Pt2Al [#62] was studied in DFT-r2SCAN, where its mean Bader basin volume (Pt) equals 19.6 Å³ and its mean Bader basin volume (Al) equals 4.6 Å³. Within DFT-r2SCAN, KNa4Ag3F12 [Im-3] is found to have a mean Bader basin volume (K) of 19.7 Å³, a mean Bader basin volume (Na) of 7.6 Å³, a mean Bader basin volume (Ag) of 16.4 Å³ and a mean Bader basin volume (F) of 15.0 Å³.